First-principles data

compound, case, theory, remark, E_TS − E(separated reactants) [eV]
"alpha-cristobalite SiO2 (101) surface, single silanol coverage 4.9 /nm²", "reaction O-La(iPrCp)2* + O3 → O-La(iPrCp)(iPrCpO3)* (oxidant's insertion; following O-H* + La(iPrCp)3 → O-La(iPrCp)2* + iPrCpH; the grafted La is bonded to two O and two OH of the surface), surface supercell of 1.63 nm²", HSE06-D3(BJ)//r2SCAN+rVV10, not checked against measurements; a barrierless path may exist; a higher saddle may lie on the way; its electronic state is in doubt; one determinant describes ozone poorly; the reference surface relaxed to a lower form, 0.37